{"compound": "hexagonal HfB2", "space_group": "No. 191", "system": "nitrogen interstitial defect, in equilibrium with NH3 and H2 at 1 bar each, compound phases excluded", "method": "PBEsol on rescaled r2SCAN geometries", "remark": "not checked against measurements", "base-10 logarithm of the solid solubility of nitrogen at 100 °C in atoms per matrix atom": -58.5, "base-10 logarithm of the solid solubility of nitrogen at 400 °C in atoms per matrix atom": -31.8, "base-10 logarithm of the solid solubility of nitrogen at 800 °C in atoms per matrix atom": -19.2}
{"compound": "cubic Au", "space_group": "No. 225", "system": "nitrogen interstitial defect, p(N2) = 1 bar, compound formation neglected", "method": "PBEsol on rescaled r2SCAN geometries", "remark": "the same calculation in r2SCAN missed its lab check on heats of solution", "base-10 logarithm of the solid solubility of nitrogen at 100 °C in atoms per matrix atom": -53.2, "base-10 logarithm of the solid solubility of nitrogen at 400 °C in atoms per matrix atom": -31.3, "base-10 logarithm of the solid solubility of nitrogen at 800 °C in atoms per matrix atom": -21.1}
{"compound": "Os", "space_group": "P63/mmc", "system": "interstitial N, under 1 bar of N2, if no compound forms", "method": "RPBE on rescaled r2SCAN geometries", "remark": "the same calculation in r2SCAN missed its lab check on heats of solution", "base-10 logarithm of the solid solubility of nitrogen at 100 °C in atoms per matrix atom": -52.0, "base-10 logarithm of the solid solubility of nitrogen at 400 °C in atoms per matrix atom": -30.9, "base-10 logarithm of the solid solubility of nitrogen at 800 °C in atoms per matrix atom": -21.1}
{"compound": "cubic Ta", "space_group": "No. 229", "system": "vacancy-trapped nitrogen, equilibrium vacancies, 1 bar N2, compound formation excluded", "method": "PBEsol on rescaled r2SCAN geometries", "remark": "not checked against measurements", "base-10 logarithm of the solid solubility of nitrogen at 100 °C in atoms per matrix atom": -4.0, "base-10 logarithm of the solid solubility of nitrogen at 400 °C in atoms per matrix atom": -3.6, "base-10 logarithm of the solid solubility of nitrogen at 800 °C in atoms per matrix atom": -3.4}